Calculated properties

Ga2InP3 (I-4m2, no. 119), +1.5% biaxial strain in the (001) plane by DFT-PBEsol -> E_strain 3.229 meV/atom, average in-plane stress (tensile positive) 1.697 GPa
Ga4B2As3Sb3 (P3m1), +1% biaxial strain in the (0001) plane by B1WC -> E_strain 1.869 meV/atom, average in-plane stress (tensile positive) 1.442 GPa
KCsH2S2 (Pm, no. 6), +1% biaxial strain in the (100) plane by optB88-vdW -> E_strain 0.487 meV/atom, average in-plane stress (tensile positive) 0.265 GPa
BeCdGe2As4 (I-4), +2% uniaxial strain along [001] by DFT (r2SCAN) -> E_strain 2.224 meV/atom, tension-positive uniaxial stress 1.605 GPa
tetragonal SrTiO3 (I4/mcm), +2.4% shear strain between [110] and [001] by r2SCAN+rVV10 -> E_strain 2.306 meV/atom, tangential stress 2.708 GPa
Bi2S3 (R-3c, no. 167), +1.6% uniaxial strain along [0001] by SevenNet-0 (machine-learned potential) -> E_strain 0.527 meV/atom, tension-positive uniaxial stress 0.423 GPa
Sb2S2Se (R-3m), -2.25% biaxial strain in the (0001) plane by DFT (LDA) (remark: doubtful: it relaxed to a cell whose proportions differ from the given one's by over 8%) -> E_strain 8.168 meV/atom, average in-plane stress (tensile positive) -2.493 GPa
Si7C (Pmm2), -2.4% uniaxial strain along [100], other dimensions held by DFT-PBEsol -> E_strain 5.575 meV/atom, tension-positive uniaxial stress -4.349 GPa
Zr2PdAl3 (R-3m), +3% uniaxial strain along [1-100], other dimensions held by EAM (force field) (remark: doubtful: it relaxed to a cell whose proportions differ from the given one's by over 8%) -> E_strain 8.205 meV/atom, tension-positive uniaxial stress 4.572 GPa
AlGaCaSe2S2 (P21, no. 4), -1.6% biaxial strain in the (010) plane by DFT-PBEsol -> E_strain 3.050 meV/atom, average in-plane stress (tensile positive) -1.375 GPa
CdZn3Te4 (P-4m2), -0.8% biaxial strain in the (001) plane by PBEsol+U -> E_strain 0.737 meV/atom, average in-plane stress (tensile positive) -0.475 GPa
GaAl2N3 (P63mc), +1% biaxial strain in the (0001) plane, other dimensions held by DFT-PBEsol -> E_strain 3.184 meV/atom, average in-plane stress (tensile positive) 4.818 GPa
ScInN2 (P-4m2), +0.75% uniaxial strain along [001] by rSCAN -> E_strain 0.057 meV/atom, tension-positive uniaxial stress 0.621 GPa
Sc2InN3 (P-3m1), -3.6% biaxial strain in the (0001) plane by TM -> E_strain 48.57 meV/atom, average in-plane stress (tensile positive) -18.52 GPa
AlGa5P2As4 (R3, no. 146), +3.6% uniaxial strain along [1-100] by GAM -> E_strain 9.654 meV/atom, tension-positive uniaxial stress 3.707 GPa
Cs2SnHgBr6 (R-3), +1.2% biaxial strain in the (0001) plane by MACE-MPA-0+D3(BJ) (machine-learned potential) -> E_strain 1.097 meV/atom, average in-plane stress (tensile positive) 0.387 GPa
Al4GaInPd4 (C2/m, no. 12), -1% uniaxial strain along [001] by CHGNet 0.3.0 (machine-learned potential) (remark: doubtful: it relaxed to a cell whose proportions differ from the given one's by over 8%) -> E_strain 0.648 meV/atom, tension-positive uniaxial stress -0.086 GPa
Al8P5Sb3 (Pm, no. 6), +1.5% biaxial strain in the (010) plane by DFT-PBEsol -> E_strain 4.604 meV/atom, average in-plane stress (tensile positive) 2.095 GPa
TiCu4Te4 (I-42m, no. 121), +0.75% uniaxial strain along [110] by DFT-PBEsol -> E_strain 0.327 meV/atom, tension-positive uniaxial stress 0.609 GPa
rhombohedral GeTe, +0.5% biaxial strain in the (0001) plane by DFT (r2SCAN) -> E_strain 0.395 meV/atom, average in-plane stress (tensile positive) 0.449 GPa
kesterite SnZnCu2Se4 (I-4, no. 82), +1.5% shear strain between [110] and [001] by r2SCAN+D3(BJ) -> E_strain 0.605 meV/atom, tangential stress 0.569 GPa
FeSi2 (Fm-3m, no. 225), +0.5% biaxial strain in the (111) plane by MACE-MPA-0 (machine-learned potential) -> E_strain 0.414 meV/atom, average in-plane stress (tensile positive) 1.021 GPa
GaAgSe2 (P-4m2, no. 115), +1.6% uniaxial strain along [110] by DFT-PBEsol -> E_strain 0.512 meV/atom, tension-positive uniaxial stress 0.463 GPa
A15 Nb3Ge (Pm-3n), +3% uniaxial strain along [001] by PET-OMat-S (machine-learned potential) -> E_strain 7.910 meV/atom, tension-positive uniaxial stress 4.421 GPa